Formula & Symmetry & System & Theory & Remark & Result \\
\hline
hydroxylated (111)-oriented slab of bixbyite Y$_{2}$O$_{3}$ with 3.1 bridged OH groups per nm² & - & surface O atom (bonded to 3 Y, and to Zn of the adsorbate; 0.4 Å below the adsorbate-free surface's top heavy atom) beside the adsorbed product of the step O-H* + ZnEt2 → O-ZnEt* + C2H6, areal coverage of 0.52 per square nanometer & PBEsol ΔSCF on r2SCAN+rVV10 geometries & its lab check passed, but had no case like this; the product may have lower forms & O 1s binding energy (referenced to the vacuum level of the adsorbate-free surface, calibrated to one measured line) 533.17 eV; ΔE$_{B}$(O 1s) relative to the substrate line 0.03 eV \\
bond-cleaving attack of HF, accompanied by HCl, on the Si–N bond of the Si3N4 cluster model Si(OH)F$_{2}$-NHSiH$_{3}$ in water & - & 3 additional explicit water molecules, 1 M preassociated etchant, associative pathway & ωB97M-V/SMD//B3LYP-D4 & this method missed its lab check & electronic energy change on forming the reactant complex from the isolated reactants -43.0 kJ mol⁻¹; ΔE$_{elec}$ of TS1 (Si–F formation, H transfer) vs. separated reactants -24.9 kJ mol⁻¹; electronic energy change on forming the intermediate adduct from the isolated reactants -108.1 kJ mol⁻¹; ΔE$_{el}$(separated reactants → product complex) -136.4 kJ mol⁻¹ \\
monoclinic (P21/c) ZrO2 with Mg on 6.25% of the cation sites and W on 6.25% of the cation sites & - & stress-free, one quasi-random Zr28Mg2W2O64 cell & r2SCAN+rVV10 & not checked against measurements & calculated E$_{gap}$ (counting any defect levels) 2.9 eV \\
trigonal Te & - & potassium at an interstitial site ($\mathrm{K_{i}}$) & HSE & a lower state may be missing; this method missed its lab check & highest stable charge state 1 e; lowest stable charge state q 0.00 e \\
N diffusion along the Σ9 (221)[1-10] symmetric tilt grain boundary in fcc Ir & - & - & r²SCAN & this method missed its lab check & activation energy Q for diffusion parallel to [1$\bar{1}$0], incl. any defect formation 0.69 eV; activation energy Q for diffusion parallel to [11$\bar{4}$], incl. any defect formation 1.87 eV; activation energy difference relative to bulk diffusion, along the easiest direction -1.57 eV; minimum Q$_{gb}$ plus segregation energy, relative to lattice diffusion -2.71 eV \\
GaN & P6$_{3}$mc, #186 & ordered alloy with Al on 1 of 8 Ga sites, WZ structure, P3m1 Ga$_{7}$AlN$_{8}$ cell, charge state q = 0, tension ∥ [0001], other σ$_{ij}$ = 0 & r²SCAN & - & tensile stress (true) at 1% extension 3.65 GPa; tensile stress (true) at 2.5% extension 9.20 GPa; tensile stress (true) at 5% extension 17.7 GPa; tensile stress (true) at 7.5% extension 25.3 GPa; tensile stress (true) at 10% extension 31.4 GPa; tensile stress (true) at 12.5% extension 35.0 GPa \\
amorphous mixed oxide of indium, gallium and zinc in the atomic proportions 2:1:2 & - & O atom (bonded to 2 Ga and 1 Zn; 3.00 Å from the defect) at an O vacancy (charge +2; the missing O was bonded to 2 In, 1 Ga and 1 Zn; nearest metals Zn at 2.0 Å, Ga at 2.5 Å, In at 2.6 Å, In at 2.7 Å and Ga at 2.8 Å) & HSE06 on r2SCAN geometries & such values missed their lab check; a learned potential made the glass & ¹⁷O quadrupolar coupling constant C_Q 5.64 MHz \\
β-ZrF$_{4}$(100) + 1 ZrF$_{4}$ unit & - & reaction Zr* + 4 F* + 2 CH3COOH(g) → ZrF2(CH3COO)2(g) + 2 HF(g) at the added Zr atom (originally bonded to 6 F), A = 1.54 nm² per surface cell & ωB97M-V//r2SCAN+rVV10 & r2SCAN+rVV10 missed its lab check on which materials etch & total reaction energy per atom removed 2.17 eV \\
adsorbed CuCl splitting into Cu* and Cl* on the Al-terminated θ-CuAl$_{2}$ (001) facet precovered with 6.2 C$_{2}$H$_{5}$ per nm² & - & lateral cell area: 1.46 nm² & optB88-vdW//rev-vdW-DF2 & the same calculation in rev-vdW-DF2 missed its lab check on clean surfaces' barriers; the surface itself rearranges; the layer rearranges into a lower form than its reference; an adsorbed atom has sunk below the surface; the layer has a lower arrangement that the search missed & reverse activation energy relative to the separately adsorbed products 1.31 eV \\
c-BP & - & platinum dopant on a boron site ($\mathrm{Pt_{B}}$) & DD-RSH-CAM & a charge may not be stable & highest stable charge state 2 e \\
O$_{2}$(ads) on diamond(111) with one C–H bond per topmost C atom & - & molecular adsorbate, areal density 1.14 nm⁻² & HSE06-D3//r2SCAN+rVV10 & not checked against measurements; the gap nearly closes, so it's sensitive to the cell and method & ΔE$_{ads}$ (negative means binding) -0.08 eV \\
o-HfO$_{2}$ & Pca2$_{1}$, #29 & nitrogen dopant on an oxygen site adjacent to a nitrogen dopant on an oxygen site ($\mathrm{N_{O}}$–$\mathrm{N_{O}}$), charge +3, spin 1/2, on the O site with 3 Hf at a mean 2.10 Å and the O site with 4 Hf at a mean 2.18 Å, about C1 symmetry, nucleus: O with 3 Hf at 2.02 to 2.10 Å, 2.87 Å from the atom with the most spin & r2SCAN on HSE06 geometries & the electron may be partly the host's own & atomic spin population (Voronoi partitioning) 0.016 electrons \\
VSi$_{2}$ & P6$_{2}$22, #180 & migration of the bromine interstitial, stable configuration: substitutional Br on the Si sublattice plus the ejected Si atom & r²SCAN & not checked against measurements; the lowest interstitial has a host atom off its site, which may take a high barrier to reach; in the undisturbed crystal it would dissolve less, bind to vacancies much more strongly and perhaps move faster; the small cell strains the saddle, raising its energy; by separate channels that join only at a higher energy & migration energy E$_{m}$ within the (001) plane excluding ZPE 1.73 eV; migration energy E$_{m}$ within the (001) plane including zero-point energy 1.73 eV \\
Ga3AlP4 & P-43m & Sr on Al's site, an ordered alloy & r2SCAN with HSE06 band edges & this method missed its lab check & lowest stable charge state q -1 e \\
cleavage of the Si-H bond of SiH$_{2}$(GeH$_{3}$)-H (a cluster model of SiGe) by OH⁻ with N(CH$_{3}$)$_{4}$⁺ in aqueous solution & - & 3 additional explicit water molecules, 1 M preassociated etchant, associative pathway & ωB97M-V/C-PCM//B3LYP-D4 & this method missed its lab check; in ωB97M-V/SMD it lies below a neighboring minimum, so is no barrier from that side & G$_{rel}$ of the 3rd TS (H transfer, T = 25 °C, zero at separated reactants) 35.2 kJ mol⁻¹ \\
beta-Ga2O3 & C2/m & Ti on Ga's site next to a vacancy of Ga, in its lowest form at each charge & HSE & the supercell may bias an open shell's anisotropy; not checked against measurements & change in defect formation energy at -1.5% volumetric strain under hydrostatic deformation, charge state 0 -62 meV; change in defect formation energy at +1.5% volumetric strain under hydrostatic deformation, charge state 0 46 meV; strain-induced shift in formation energy under -2% in-plane biaxial strain on (001), charge state q = 0 -323 meV; strain-induced shift in formation energy under +2% in-plane biaxial strain on (001), charge state q = 0 315 meV; change in defect formation energy at -1% strain under uniaxial stress along [100], charge state 0 -12 meV; change in defect formation energy at +1% strain under uniaxial stress along [100], charge state 0 14 meV \\